hydroxylated α-Al2O3(1-102), with 4.1 terminal OH and 4.1 bridging OH per nm², after replacing 5.8 OH per nm² by Cl, removal of one surface atom as AlCl3(g), A = 1.22 nm² per surface cell | RPBE//r2SCAN+rVV10 (remark: not checked against measurements; a rebuilt layer, which a real surface needn't reach; an upper bound; the starting surface has a lower form) | removal energy (at the easiest site found, with any ligands taken from the surface): 1.80 eV
β-Si$_3$N$_4$(0001) with 1.3 HF/nm² adsorbed on a surface initially bearing 6.0 F/nm² and 6.0 NH/nm², removal of one surface atom as NH3(g), A = 1.50 nm² per surface cell | rev-vdW-DF2//r2SCAN+rVV10 (remark: not checked against measurements; a rebuilt layer, which a real surface needn't reach; an upper bound) | removal energy (at the easiest site found, with any ligands taken from the surface): 3.62 eV
MgO(100) (initially clean) + 8.5 HCl(ads) per nm², removal of one surface atom as MgCl2(g), A = 1.41 nm² per surface cell | HSE06//r2SCAN+rVV10 (remark: not checked against measurements; a rebuilt layer, which a real surface needn't reach; an upper bound) | removal energy (at the easiest site found, with any ligands taken from the surface): 2.83 eV
fluorinated ZnO(10$\bar{1}$0) (wurtzite, rearranged, with F) + 1.5 adsorbed HF per nm², removal of one surface atom as H2O(g), A = 1.34 nm² per surface cell | RPBE//r2SCAN+rVV10 (remark: not checked against measurements; a rebuilt layer, which a real surface needn't reach; an upper bound) | removal energy (at the easiest site found, with any ligands taken from the surface): 1.04 eV
initially bare NiSi(010), in the setting Pnma, whose b is the shortest axis, after adsorbing 0.9 O per nm², removal of one surface atom as NiO(g), 1.13 nm² cell | RPBE//r2SCAN+rVV10 (remark: not checked against measurements; a rebuilt layer, which a real surface needn't reach; an upper bound; the starting surface has a lower form) | removal energy (at the easiest site found, with any ligands taken from the surface): 6.40 eV
initially bare diamond(100), with symmetric dimers (2×1), after adsorbing 19.8 Cl per nm², removal of one surface atom as CCl2(g), 1.01 nm² cell | rev-vdW-DF2//r2SCAN+rVV10 (remark: not checked against measurements; a rebuilt layer, which a real surface needn't reach; an upper bound; r2SCAN+rVV10's magnetism here may be an artefact) | removal energy (at the easiest site found, with any ligands taken from the surface): 4.66 eV
3/4-ML F-covered GaN(0001) (ML = one F per top Ga) after uptake of 1.9 HF per nm², removal of one surface atom as GaF3(g), A = 1.05 nm² per surface cell | HSE06//r2SCAN+rVV10 (remark: not checked against measurements; a rebuilt layer, which a real surface needn't reach; an upper bound; the polar slab has an unscreened field) | removal energy (at the easiest site found, with any ligands taken from the surface): 3.96 eV
initially clean Pd(111) after adsorption of 22.9 F atoms per nm², removal of one surface atom as PdF2(g), A = 0.79 nm² per surface cell | r2SCAN+rVV10 (remark: not checked against measurements; a rebuilt layer, which a real surface needn't reach; an upper bound; its electronic state is in doubt; r2SCAN+rVV10's magnetism here may be an artefact) | removal energy (at the easiest site found, with any ligands taken from the surface): 3.45 eV
initially clean Ta(110) after adsorption of 6.5 O atoms per nm², removal of one surface atom as Ta(g), A = 0.92 nm² per surface cell | rev-vdW-DF2//r2SCAN+rVV10 (remark: not checked against measurements; an upper bound) | removal energy (at the easiest site found, with any ligands taken from the surface): 8.77 eV
Si(111)(2×2) + 10.4 F/nm², adsorbed on the bare adatom–rest-atom surface, removal of one surface atom as SiF3(g), A = 1.53 nm² per surface cell | r2SCAN+rVV10 (remark: not checked against measurements; a rebuilt layer, which a real surface needn't reach; an upper bound) | removal energy (at the easiest site found, with any ligands taken from the surface): 3.19 eV
F-adsorbed ZrN(100) (θ = 7.2 F/nm², initially adsorbate-free surface), removal of one surface atom as ZrF4(g), A = 0.84 nm² per surface cell | r2SCAN+rVV10 (remark: not checked against measurements; an upper bound) | removal energy (at the easiest site found, with any ligands taken from the surface): 4.47 eV
initially clean Ru(0001) after adsorption of 5.3 I atoms per nm², removal of one surface atom as RuI3(g), A = 0.76 nm² per surface cell | rev-vdW-DF2//r2SCAN+rVV10 (remark: not checked against measurements; an upper bound) | removal energy (at the easiest site found, with any ligands taken from the surface): 10.82 eV
(100) surface of Si$_{0.5}$Ge$_{0.5}$, reconstructed p(2×2) with buckled dimers and initially bare, after adsorbing 4.9 HF per square nanometre, removal of one surface atom as GeF4(g), A = 1.23 nm² per surface cell | rev-vdW-DF2//r2SCAN+rVV10 (remark: not checked against measurements; a rebuilt layer, which a real surface needn't reach; an upper bound; one random arrangement of the alloy) | removal energy (at the easiest site found, with any ligands taken from the surface): 6.77 eV
14.9 Cl/nm² adsorbed on the initially bare 4H-SiC (11$\bar{2}$0) surface, removal of one surface atom as CCl4(g), A = 1.07 nm² per surface cell | RPBE//r2SCAN+rVV10 (remark: not checked against measurements; a rebuilt layer, which a real surface needn't reach; an upper bound) | removal energy (at the easiest site found, with any ligands taken from the surface): 5.25 eV
TiO$_2$-terminated tetragonal SrTiO$_3$ (001), bare before modification, with 2.5 O/nm² substituted by 2 Br each, removal of one surface atom as SrBr2(g), A = 1.21 nm² per surface cell | RPBE//r2SCAN+rVV10 (remark: not checked against measurements; a rebuilt layer, which a real surface needn't reach; an upper bound) | removal energy (at the easiest site found, with any ligands taken from the surface): 1.51 eV
initially bare InP(110), after adsorbing 12.2 I per nm², removal of one surface atom as PI3(g), 1.47 nm² cell | r2SCAN+rVV10 (remark: not checked against measurements; a lower structure may exist; a rebuilt layer, which a real surface needn't reach; an upper bound) | removal energy (at the easiest site found, with any ligands taken from the surface): 1.70 eV